DFT results

compound, space group, functional, result
NiCu3, Cmmm, r2SCAN meta-GGA, ω_p 6.0 eV; root mean square electron velocity on the Fermi surface 0.58 ×10⁶ m/s; Fermi-level density of states g(E_F) summed over spin 0.46 per eV per atom; EPC constant λ 0.09; transport electron-phonon coupling constant 0.10; phonon energy at which the cumulative transport electron-phonon coupling reaches half its total 22 meV
Ta8W, I4/mmm, r2SCAN meta-GGA, Drude plasma frequency in the a direction 6.2 eV; c-axis plasma frequency 8.1 eV
Ni2AuSn4, R-3m, r2SCAN meta-GGA, ω_p 5.8 eV; root mean square electron velocity on the Fermi surface 0.84 ×10⁶ m/s; Fermi-level density of states g(E_F) summed over spin 0.36 per eV per atom; EPC constant λ 0.28; transport electron-phonon coupling constant 0.29; phonon energy at which the cumulative transport electron-phonon coupling reaches half its total 14 meV
Pd20Te7, R-3, DFT (PBEsol), Drude plasma frequency in the a direction 2.5 eV; c-axis plasma frequency 2.2 eV
Ca3Pd, Pnma, r2SCAN meta-GGA, ω_p 2.7 eV; root mean square electron velocity on the Fermi surface 0.40 ×10⁶ m/s; Fermi-level density of states g(E_F) summed over spin 0.54 per eV per atom; EPC constant λ 0.15; transport electron-phonon coupling constant 0.15; phonon energy at which the cumulative transport electron-phonon coupling reaches half its total 8.9 meV
Hf4BiAsP2, P-6m2, PBEsol with spin–orbit coupling, ω_p 2.1 eV; root mean square electron velocity on the Fermi surface 0.38 ×10⁶ m/s; logarithmic average phonon frequency ω_log 14 meV; Allen–Dynes root-mean-square phonon frequency ω_2 21 meV; λ⟨(ħω)²⟩ 67 meV²; energy below which phonons contribute 50% of the EPC constant λ 14 meV
Ni3PdSi4, P21/m, r2SCAN meta-GGA, ω_p 5.0 eV; root mean square electron velocity on the Fermi surface 0.68 ×10⁶ m/s; Fermi-level density of states g(E_F) summed over spin 0.27 per eV per atom; EPC constant λ 0.29; transport electron-phonon coupling constant 0.33; phonon energy at which the cumulative transport electron-phonon coupling reaches half its total 19 meV
Ir5Sn7, I4mm, r2SCAN meta-GGA, Drude plasma frequency in the a direction 2.9 eV; c-axis plasma frequency 2.1 eV